| compound | space group | system | functional | remark | result |
|---|---|---|---|---|---|
| vertical BiBrTe/WSe2 heterostructure of monolayers | - | - | HSE06 with a spin-orbit shift | - | calculated energy gap of WSe2 1.720 eV; calculated energy gap of BiBrTe 1.226 eV |
| C12H11Cl2N3Zn | P-1 | - | r2SCAN+rVV10 shifted to the HSE06 gap | - | optical constant n at 589 nm 2.89 |
| ZnCdTe2 | No. 115 | - | r2SCAN+rVV10 | - | thermal expansion coefficient along the a axis at 300 K 7.9 10⁻⁶/K; α_b (300 K) 7.9 10⁻⁶/K; linear thermal expansion coefficient along the c axis at 300 K 5.3 10⁻⁶/K |
| Sn4FeMg | No. 140 | - | r2SCAN | - | T_N 710 K; mean-field ordering temperature 780 K; paramagnetic Curie temperature θ_p -595 K; magnon band width 265 meV; maximum spin wave speed c_max 170 km/s |
| Sn(IO3)4 | P-1 | Nb on Sn's site | r2SCAN+rVV10 with HSE06 band edges | - | zero-phonon transition energy for hole capture by the q = -1 defect 2.61 eV; relaxation energy for hole capture in charge state -1 1.35 eV; photoluminescence peak energy for radiative recombination of a valence-band hole with the defect in charge state -1 1.26 eV; emission FWHM at 300 K for hole capture in charge state -1 0.66 eV |
| AuLa4N2 | No. 63 | - | r2SCAN | - | ρλ figure of merit along the worst transport axis 83.4 ×10⁻¹⁶ Ω m² |
| IrRhYGe2 | No. 119 | - | r2SCAN | - | modulus of the iridium nuclear quadrupole coupling e²Qq/h 67.7 MHz; highest Ir NQR frequency 33.9 MHz |
| Sb(0001) coating on S-terminated Ti2SC(0001) (211 MAX type) | - | - | r2SCAN+rVV10 | - | ideal work of separation (W_sep) 0.59 J m⁻²; W_ad (capped at 2γ_metal) 0.47 J m⁻²; wetting angle θ 0 deg |
| BaTa2O6 | P-31m | Mo on Ta's site, in the growth that favours it most | r2SCAN with HSE06 band edges | further charges may be stable | ΔH_f (E_F = E_VBM + E_g/2) 0.72 eV |
| Mg2Ir3Si | Cmmm | - | r2SCAN | - | quadrupole asymmetry parameter for silicon 0.26 |
| AuPd4Mn | No. 12 | recoil-free γ-ray resonance absorption by gold-197 | r2SCAN | - | QS(Au) 0.90 mm/s; zz component of the Au electric-field-gradient tensor in its principal axis system 8.29 ×10²¹ V/m²; quadrupole asymmetry parameter for gold 0.42 |
| Cd4OS3 | Pmn21 | - | r2SCAN | - | polaron-renormalised hole mass 1.4 m0 |